monoclinic ZrO2 (space group P21/c), C on O's site next to Mg on Zr's site, charge +1, spin 1/2, on the O site with 3 Zr at a mean 2.09 Å, about C1 symmetry, nucleus: Mg with 4 O at 1.95 to 2.05 Å and 1 C at 2.10 Å, part of the defect, 2.1 Å from the atom with the most spin / hybrid DFT (HSE06) (remark: this charge is never the stable one; the sign means little, as η is near 1) / quadrupole coupling eQVzz/h of ²⁵Mg: 7.75 MHz / field-gradient asymmetry η: 0.91
BN (space group F-43m), C on N's site next to Mg on B's site, charge -1, spin 1/2, about C3v symmetry, nucleus: Mg with 3 N at 1.83 Å and 1 C at 1.88 Å, part of the defect, 1.88 Å from the atom with the most spin / hybrid DFT (HSE06) / quadrupole coupling eQVzz/h of ²⁵Mg: 12.5 MHz / field-gradient asymmetry η: 0.00 / net spin on the atom (in its Voronoi cell): 0.092 electrons / net s spin on the atom (in its PAW sphere): 0.016 electrons / net p spin on the atom (in its PAW sphere): 0.038 electrons / net d spin on the atom (in its PAW sphere): 0.015 electrons
alpha-Al2O3 (space group R-3c, no. 167), magnesium incorporated on the aluminum sublattice neighboring magnesium incorporated on the aluminum sublattice (Mg_Al–Mg_Al), charge -1, spin 1/2, about C1 symmetry, nucleus: Mg with 6 O at 1.91 to 2.29 Å, part of the defect, 2.29 Å from the atom with the most spin / PBEsol on HSE06 geometries / quadrupole coupling eQVzz/h of ²⁵Mg: 7.08 MHz / net spin on the atom (in its Voronoi cell): 0.003 electrons
monoclinic Ga2O3, magnesium incorporated on the gallium sublattice neighboring nitrogen incorporated on the oxygen sublattice (Mg_Ga–N_O), charge +3, spin 1/2, on the O site with 3 Ga at a mean 1.91 Å and the Ga site with 6 O at a mean 2.00 Å, about C1 symmetry, nucleus: Mg with 5 O at 1.93 to 2.17 Å, part of the defect, 2.62 Å from the atom with the most spin / PBEsol on HSE06 geometries (remark: the sign means little, as η is near 1) / quadrupole coupling eQVzz/h of ²⁵Mg: -11.6 MHz